First-principles data

When the (114) surface of Nd<sub>3</sub>Ag<sub>4</sub>Sn<sub>4</sub> in Immm is calculated with DFT (r2SCAN), the surface energy γ is 1.01 J m-2.

When chalcopyrite ZnGeP<sub>2</sub> in I-42d is calculated with G₀W₀@r2SCAN (with r2SCAN's spin-orbit coupling added), the calculated smallest direct gap from G0W0 with spin-orbit coupling is 2.10 eV and the calculated E<sub>g</sub>,dir − E<sub>g</sub> (G0W0+SOC) is 0.11 eV.

We ran DFT (r2SCAN) on Ba<sub>3</sub>PdAs<sub>2</sub> in Pnma and found that its G-modulus is 19 GPa and its E is 48 GPa.

We ran r2SCANh on monoclinic BaBiO3 in C2/m and found that its E<sub>f</sub> is -1.97 eV per atom.

We ran the study of doping limits (r2SCAN, against HSE06's band edges) on RbGe<sub>3</sub>NbO<sub>9</sub> in P-6c2 and found that its p-type doping limit relative to the valence band maximum is 2.02 eV.

When Sc2PtGe in P21/m is calculated with DFT (r2SCAN), the calculated E<sub>g</sub> is 0.00 eV.

We ran DFT (r2SCAN) on the (101) surface of Ruddlesden-Popper Sr<sub>3</sub>Fe<sub>2</sub>O<sub>6</sub> in I4/mmm (remark: on (101), next to Fe and O) and found that its r2SCAN activation energy for H<sub>2</sub> dissociation from the gas phase is 0.168 eV, its H<sub>2</sub> dissociation barrier relative to the adsorbed molecule at the r2SCAN level is 0.29 eV, its r²SCAN transition state energy for dissociative chemisorption of H<sub>2</sub> is 0.17 eV and its r2SCAN dissociative adsorption energy of H<sub>2</sub> (adjacent fragments) is -0.53 eV.

We ran RPA, on RPBE's structures on the (001) surface of Mg<sub>2</sub>Rh in I4/mmm and found that its E<sub>ads</sub>^RPA(CO) is -0.37 eV.

When NaPd<sub>3</sub>Sn<sub>2</sub> in P6mm is calculated with DFT (r2SCAN), the E<sub>f</sub> is -0.48 eV per atom.

When KZnAs in P6<sub>3</sub>/mmc is calculated with DFT (r2SCAN), the calculated density is 3.79 g/cm³, the ΔE vs. competing phases is -103 meV/atom and the cohesive energy per atom is 2.34 eV per atom.

When Nb<sub>9</sub>O<sub>21</sub>(AsO<sub>4</sub>) in C2 is calculated with r2SCAN+rVV10, the calculated density is 4.63 g/cm³, the ΔE vs. competing phases is 2 meV/atom and the cohesive energy per atom is 6.64 eV per atom.

We ran DFT (r2SCAN) on the (110) surface of CeNiPb in F-43m (non-spin-polarized) and found that its surface energy γ is 1.20 J m-2.

We ran r2SCANh on Bi<sub>17</sub>Sc<sub>6</sub>SbO<sub>36</sub> in P1 and found that its calculated energy gap including spin-orbit interaction is 3.21 eV and its calculated density is 7.78 g/cm³.

When defect chalcopyrite CdIn<sub>2</sub>Te<sub>4</sub> in I-4 is calculated with r2SCAN+rVV10, the equilibrium crystal shape (ECS) elongation is 1.07, the Wulff shape flatness is 1, the proportion of the equilibrium particle surface occupied by the dominant facet type is 45 %, the average surface energy γ<sub>avg</sub> of the Wulff particle is 0.49 J m-2, the ΔE<sub>f</sub> (5 nm particle) is -0.338 eV per atom and the equilibrium morphology sphericity is 0.95.

We ran DFT (r2SCAN) on Ba4Fe4O11 in Amm2 and found that its calculated density is 5.76 g/cm³, its ΔE vs. competing phases is 38 meV/atom and its cohesive energy per atom is 5.32 eV per atom.

When the (103) surface of Hf2TiN in Immm is calculated with DFT (r2SCAN) (remark: on (103), nearest to Hf), the H<sub>2</sub>O dissociation barrier relative to the adsorbed molecule at the r2SCAN level is 0.12 eV and the r²SCAN transition state energy for dissociative chemisorption of H<sub>2</sub>O is -0.687 eV.